Calculated properties

CuFe3Sb4Te4 (space group Pm); HSE06 (remark: not the ground state; doubtful); mixing enthalpy with respect to Pnma CuSbTe and Pnma FeSbTe: -2.287 meV atom⁻¹